Computed values

CdC4HO4N3·2H2O (#14) was studied in r2SCAN+rVV10, where its shear modulus equals 11 GPa and its Young's modulus E equals 30 GPa. Within r²SCAN, LaAl (#63) is found to have a shear modulus of 36 GPa and a Young's modulus E of 88 GPa. Within r2SCAN+U+rVV10, gamma-FeO(OH) (Cmc21) is found to have a shear modulus of 51 GPa and a Young's modulus E of 132 GPa. Within r²SCAN, Ti4CN3 (#221) is found to have a shear modulus of 210 GPa and a Young's modulus E of 507 GPa. Cu3AsTe4 (#121) was studied in GGA-PBEsol, where its shear modulus equals 20 GPa and its Young's modulus E equals 54 GPa. CoSn2 (#140) was studied in r²SCAN, where its shear modulus equals 67 GPa and its Young's modulus E equals 165 GPa. Hf4Ru5In (#166) was studied in r²SCAN, where its shear modulus equals 102 GPa and its Young's modulus E equals 263 GPa. Pd3Ge4 (#166) was studied in r²SCAN, where its shear modulus equals 30 GPa and its Young's modulus E equals 84 GPa. Within r²SCAN, Hf6C5 (C2/m) is found to have a shear modulus of 166 GPa and a Young's modulus E of 394 GPa. BaBi2S4 (P-6) was studied in r2SCAN+rVV10, where its shear modulus equals 27 GPa and its Young's modulus E equals 69 GPa. Na4SeS (P4/mmm) was studied in r2SCAN+rVV10, where its shear modulus equals 18 GPa and its Young's modulus E equals 45 GPa. FeAlTiO5 (#36) was studied in r2SCAN+U, where its shear modulus equals 87 GPa and its Young's modulus E equals 229 GPa.